DFT results

r2SCAN meta-GGA gives Ba2ZnF6 (space group P21/c) a size of the Zn NMR quadrupolar coupling CQ of 8.38 MHz and a highest Zn NQR frequency of 2.39 MHz.
r2SCAN meta-GGA predicts that SrCaIrO₆ (space group P3̄1c) has a size of the Ca NMR quadrupolar coupling CQ of 1.65 MHz, a highest Ca NQR frequency of 0.354 MHz, a Vzz(O) of 4.85 ×10²¹ V/m², a η of the EFG at O of 0.52, a size of the O NMR quadrupolar coupling CQ of 3.00 MHz and a highest O NQR frequency of 0.858 MHz.
r2SCAN meta-GGA predicts that Mg₁₄ZrV (space group Amm2) has a size of the V NMR quadrupolar coupling CQ of 0.694 MHz and a highest V NQR frequency of 0.149 MHz.
r2SCAN meta-GGA gives Ca₂Pd₃Bi₂ (space group C2/m) a size of the Bi NMR quadrupolar coupling CQ of 319 MHz and a highest Bi NQR frequency of 50.1 MHz.
r2SCAN meta-GGA predicts that Sc3Pd2CuIn3 (space group P-62m) has a size of the Pd NMR quadrupolar coupling CQ of 210 MHz, a highest Pd NQR frequency of 63.1 MHz, a Vzz(Cu) of 3.79 ×10²¹ V/m², a η of the EFG at Cu of 0.00, a size of the Cu NMR quadrupolar coupling CQ of 20.2 MHz and a highest Cu NQR frequency of 10.1 MHz.
r2SCAN meta-GGA predicts that CaTi₂IrO₈ (space group Cmmm) has a size of the Ti NMR quadrupolar coupling CQ of 24.3 MHz and a highest Ti NQR frequency of 4.75 MHz.
r2SCAN+rVV10 predicts that CsCuMnSe₃ (space group P2₁/m) has a size of the Cu NMR quadrupolar coupling CQ of 10.7 MHz, a highest Cu NQR frequency of 5.92 MHz, a Vzz(Mn) of -0.85 ×10²¹ V/m², a η of the EFG at Mn of 0.84, a size of the Mn NMR quadrupolar coupling CQ of 6.77 MHz and a highest Mn NQR frequency of 1.84 MHz.
r2SCAN meta-GGA gives Sc3GaAl (space group Cmcm) a size of the Al NMR quadrupolar coupling CQ of 1.69 MHz and a highest Al NQR frequency of 0.507 MHz.
r2SCAN meta-GGA gives CaMgCu (space group P6̄2m) a size of the Mg NMR quadrupolar coupling CQ of 2.50 MHz and a highest Mg NQR frequency of 0.695 MHz.
r2SCAN meta-GGA gives La₂MoO₆ (space group I4̄2m) a size of the Mo NMR quadrupolar coupling CQ of 2.75 MHz and a highest Mo NQR frequency of 0.824 MHz.
r2SCAN meta-GGA gives MgMnFe₂C (space group P4/mmm) a size of the Mn NMR quadrupolar coupling CQ of 78.4 MHz, a highest Mn NQR frequency of 23.5 MHz, a Vzz(Fe) of -8.87 ×10²¹ V/m², a η of the EFG at Fe of 0.12, a Vzz(C) of 0.48 ×10²¹ V/m² and a η of the EFG at C of 0.45.
r2SCAN meta-GGA predicts that GdRuGe (space group Pnma) has a size of the Ru NMR quadrupolar coupling CQ of 74.8 MHz, a highest Ru NQR frequency of 22.1 MHz, a Vzz(Ge) of 5.52 ×10²¹ V/m², a η of the EFG at Ge of 0.39, a size of the Ge NMR quadrupolar coupling CQ of 26.1 MHz and a highest Ge NQR frequency of 4.30 MHz.
r2SCAN meta-GGA predicts that LaMgCuSn₂ (space group I4̄m2) has a size of the Mg NMR quadrupolar coupling CQ of 3.42 MHz, a highest Mg NQR frequency of 1.03 MHz, a Vzz(Cu) of -0.65 ×10²¹ V/m², a η of the EFG at Cu of 0.00, a size of the Cu NMR quadrupolar coupling CQ of 3.48 MHz and a highest Cu NQR frequency of 1.74 MHz.
r2SCAN meta-GGA predicts that Ti₂Ni₅Cu (space group I4/mmm) has a size of the Cu NMR quadrupolar coupling CQ of 9.15 MHz and a highest Cu NQR frequency of 4.57 MHz.
r2SCAN meta-GGA gives KBaHg₄ (space group Imm2) a size of the Ba NMR quadrupolar coupling CQ of 26.6 MHz and a highest Ba NQR frequency of 14.7 MHz.
r2SCAN meta-GGA gives Cs₂LiCrH₆ (space group P3̄m1) a size of the Li NMR quadrupolar coupling CQ of 0.143 MHz, a highest Li NQR frequency of 0.072 MHz, a Vzz(Cr) of -0.82 ×10²¹ V/m², a η of the EFG at Cr of 0.00, a size of the Cr NMR quadrupolar coupling CQ of 2.97 MHz and a highest Cr NQR frequency of 1.49 MHz.
r2SCAN meta-GGA gives NiRu₂Ga₃ (space group P4/mmm) a size of the Ru NMR quadrupolar coupling CQ of 7.49 MHz and a highest Ru NQR frequency of 2.25 MHz.
r2SCAN meta-GGA gives Ni₃PtGa₃Al (space group R3) a size of the Ga NMR quadrupolar coupling CQ of 25.7 MHz, a highest Ga NQR frequency of 12.9 MHz, a Vzz(Al) of -2.73 ×10²¹ V/m², a η of the EFG at Al of 0.00, a size of the Al NMR quadrupolar coupling CQ of 9.69 MHz and a highest Al NQR frequency of 2.91 MHz.
r2SCAN meta-GGA gives Li₃SrCuN₂ (space group I4₁md) a size of the Cu NMR quadrupolar coupling CQ of 47.1 MHz and a highest Cu NQR frequency of 23.6 MHz.
r2SCAN meta-GGA predicts that Mn2Ru(CN)6 (space group P-31m) has a size of the N NMR quadrupolar coupling CQ of 2.40 MHz and a highest N NQR frequency of 1.80 MHz.
r2SCAN meta-GGA predicts that MgZnAl2 (space group I-4m2) has a size of the Zn NMR quadrupolar coupling CQ of 1.30 MHz and a highest Zn NQR frequency of 0.391 MHz.
r2SCAN meta-GGA gives Cs₃LuSb₂O₆ (space group P3̄m1) a size of the Sb NMR quadrupolar coupling CQ of 378 MHz, a highest Sb NQR frequency of 113 MHz, a Vzz(O) of 8.74 ×10²¹ V/m², a η of the EFG at O of 0.02, a size of the O NMR quadrupolar coupling CQ of 5.41 MHz and a highest O NQR frequency of 1.62 MHz.
r2SCAN+rVV10 predicts that La₈NSe₄S₃ (space group R3̄m) has a size of the S NMR quadrupolar coupling CQ of 0.610 MHz and a highest S NQR frequency of 0.321 MHz.
r2SCAN meta-GGA gives CaLu₂O₄ (space group Cmcm) a size of the Lu NMR quadrupolar coupling CQ of 1170 MHz and a highest Lu NQR frequency of 238 MHz.
r2SCAN+U predicts that Na₂NiMnO₄ (space group P2/m) has a size of the Mn NMR quadrupolar coupling CQ of 48.5 MHz and a highest Mn NQR frequency of 14.2 MHz.
r2SCAN meta-GGA predicts that Zr₂NbGe₂ (space group P4/mbm) has a size of the Nb NMR quadrupolar coupling CQ of 5.17 MHz, a highest Nb NQR frequency of 0.861 MHz, a Vzz(Ge) of 7.30 ×10²¹ V/m², a η of the EFG at Ge of 0.32, a size of the Ge NMR quadrupolar coupling CQ of 34.6 MHz and a highest Ge NQR frequency of 5.72 MHz.
r2SCAN meta-GGA predicts that Gd₃CuAl₃Ge₂ (space group P6̄2m) has a size of the Cu NMR quadrupolar coupling CQ of 6.87 MHz, a highest Cu NQR frequency of 3.44 MHz, a Vzz(Al) of 1.08 ×10²¹ V/m², a η of the EFG at Al of 0.85, a size of the Al NMR quadrupolar coupling CQ of 3.83 MHz and a highest Al NQR frequency of 1.04 MHz.
r2SCAN+rVV10 predicts that BaGeSe₂ (space group Pmc2₁) has a size of the Ge NMR quadrupolar coupling CQ of 68.2 MHz and a highest Ge NQR frequency of 11.4 MHz.
r2SCAN+rVV10 gives C₈H₂₀BiCuI₅N (space group P1̄) a size of the Bi NMR quadrupolar coupling CQ of 163 MHz, a highest Bi NQR frequency of 26.7 MHz, a Vzz(Cu) of -1.47 ×10²¹ V/m², a η of the EFG at Cu of 0.58, a size of the Cu NMR quadrupolar coupling CQ of 7.81 MHz and a highest Cu NQR frequency of 4.12 MHz.
r2SCAN meta-GGA gives Ti₂FeCoRh₂Al₂ (space group P4̄m2) a size of the Al NMR quadrupolar coupling CQ of 0.709 MHz and a highest Al NQR frequency of 0.191 MHz.
r2SCAN meta-GGA gives Lu2Nb2O7 (space group Fd-3m) a size of the Nb NMR quadrupolar coupling CQ of 32.7 MHz and a highest Nb NQR frequency of 5.28 MHz.
r2SCAN+rVV10 gives Rb3U3VS8 (space group R-3m) a size of the V NMR quadrupolar coupling CQ of 1.90 MHz and a highest V NQR frequency of 0.408 MHz.